First-principles data

Boltzmann equation in r2SCAN+U gives CrNbP4O14 (space group P1, #1) (temperature: 600) a mean relative phonon linewidth at 600 K (BTE, r2SCAN+U) of 3.34 % and a coherence fraction κC/κL at 600 K (r2SCAN+U, BTE) of 26.39 %. Boltzmann equation in r2SCAN+U gives BaCr3P4O14 (space group P21/c, #14) (temperature: 600) a mean relative phonon linewidth at 600 K (BTE, r2SCAN+U) of 6.14 % and a coherence fraction κC/κL at 600 K (r2SCAN+U, BTE) of 60.34 %.